At the DFT (LDA) level, Bi substituting for Hf in a sheet of HfTiS2Se2 (25% Bi) shows a vacuum work function of 6.11 eV.
At the WC level, the (100) facet of C54 TiSi$_2$ in Fddd (film thickness 3.6 Å) shows a vacuum work function of 3.71 eV. As measured, TiSi2 (Fddd) has a work function of 3.95 eV.
According to rev-vdW-DF2, a (311) thin film of Au (thickness of about 9 Å, with substitution of the outermost Au by Ag) has a vacuum work function of 4.70 eV.
According to DFT-PBEsol, the (100) facet of TaScB$_2$ in Pmn2$_1$ (film thickness 7.8 Å) has a vacuum work function of 3.67 eV.